Computed values

PBE0@PBE run on rh-indium oxide, +2% (0001) biaxial strain, out-of-plane dimension fixed finished: calculated Eg = 2.8 eV; vs experiment: unstrained In2O3 (corundum (α), R-3c): optical gap = 3.7 eV
DFT (PBE) run on ZnCdP4 (F222), at the lattice parameters of CdZnAs4 finished: average distance from each atom to its closest neighbor = 2.389 Å, average P-site bond length (4 nearest neighbors) = 2.471 Å
SevenNet-0 (machine-learned potential) run on Co8TiNb2Ta (P3m1) finished: ΔHf = -0.2 eV per atom
DFT (PBE) run on tungsten ditelluride, two-dimensional structure, uniaxial ΔL/L0 = -1.6% along the in-plane direction orthogonal to a shortest lattice vector finished: strain energy Es = 2.631 meV/atom, σ2D (uniaxial, tensile positive) = -1.436 N/m
DFT (PBE) run on CsSr2AsI2 (P-6m2) finished: lowest optical phonon frequency at Γ (imaginary shown as negative) = 35.53 cm-1
DFT (PBE) run on NiCoO2 (P2/m) finished: atomic volume = 9 Å³ per atom
LAK run on PbZnSe2 (P3m1) (remark: doubtful: it includes the strain energy of another functional's geometry) finished: ΔHf = -0.6 eV per atom
PBE+D3(BJ) run on titanium trisulfide (P21/m), +1.5% (001) biaxial strain, out-of-plane dimension fixed finished: strain energy Es = 3.582 meV/atom, average in-plane normal stress (+ tensile, − compressive) = 2.328 GPa
DFT (PBE) run on W5Ge3Si7 (Fmm2), uniaxially strained by -2% along [100] finished: lattice parameter a = 4.526 Å, b-axis lattice constant = 23.14 Å, c-axis lattice parameter = 8.022 Å, D_calc = 10.54 g cm⁻³, average distance from each atom to its closest neighbor = 2.613 Å, minimum first-shell distance around Ge = 2.631 Å
DFT (PBE) run on Ti2Hf3N5 (C2/m), (100)-plane biaxial strain: -0.75% finished: longest Hf bond length in the first coordination shell = 2.259 Å, strain perpendicular to the (100) plane = 0.586 %
HSE06@PBE run on NbGaS2Se2, two-dimensional structure (remark: doubtful) finished: CBM depth below vacuum = 4.9 eV
DFT (PBE) run on CdLi6Cl8 (Fm-3m) finished: calculated direct gap Eg,dir = 4.184 eV
PET-OMat-S (machine-learned potential) run on Ni2Pd (P-3m1) finished: atomic volume = 12 Å³ per atom
DFT (PBEsol) run on silver cobalt oxide (R-3m), at the lattice parameters of NaCoO2 finished: bulk modulus B = 288 GPa
r2SCAN meta-GGA run on AlInAsSb (P3m1), uniaxially strained by -1% along [11-20] (remark: doubtful) finished: average DOS within approximately ±0.2 eV of the Fermi level = 0.012 states/eV per atom
DFT-LDA run on Hf2RuN3 (P-3m1) finished: average DOS within approximately ±0.4 eV of the Fermi level = 0.227 states/eV per atom